[r2SCAN+rVV10] non-crystalline Al2O3 carrying 7.2 OH per nm² of surface, surface O atom (bonded to 3 Al; accepting an H bond from O; 3.0 Å below the adsorbate-free surface's top heavy atom) beside intact adsorbed BH3, coverage 0.90 per nm² (remark: one small patch, and a learned potential made the glass; the surface is metastable, as it has a lower form; a bond of the surface opens): shortest bond length O-Al = 1.77 Å, longest bond length O-Al = 1.93 Å, hydrogen-bond length from H to its acceptor (accepted from O) = 1.64 Å